zincblende SiGe, O-vacancy pair (O_i–V_Si), an ordered alloy, net spin 1 μB at charge -1 and 0 μB at charge -2 / HSE06 (remark: the same atoms are lower as another defect; such barriers missed their lab check, and real ones can be far lower) / classical barrier for electron capture at charge state -1 (configuration-coordinate diagram) 0.01 eV / Marcus barrier for electron capture in charge state -1 0.01 eV / Marcus hole-capture barrier, q = -2 0.86 eV
non-crystalline In-Ga oxide of metal composition In:Ga = 1:1, O atom (bonded to 1 In and 2 Ga at 1.84 to 2.18 Å) (the higher in coupling of 2 such), defect-free, quenched sample 7 / HSE06 on r²SCAN geometries (remark: such values missed their lab check; a learned potential made the glass) / ¹⁷O QCC (C_Q) 4.96 MHz
neutral Lu atom interacting with a neutral Re atom in vacuum, lowest electronic state found, classical scattering by the repulsive part of the potential, by centre-of-mass energy / scalar-relativistic LDA (remark: not checked against measurements) / elastic momentum-transfer cross section Qm at 100 eV 4.88 Å² / elastic momentum-transfer cross section Qm at 300 eV 3.37 Å² / elastic momentum-transfer cross section Qm at 1000 eV 2.08 Å² / elastic momentum-transfer cross section Qm at 3000 eV 1.24 Å²
zincblende indium phosphide [F-43m], H-Mg pair (H_i–Mg_In), charge 0, C3v symmetry, local vibrational mode: the 3rd highest of 8, 2-fold degenerate / r2SCAN (remark: the cell may be too small) / ²⁴Mg → ²⁶Mg isotope shift of the harmonic frequency (defect Mg atom substituted) -2.4 1/cm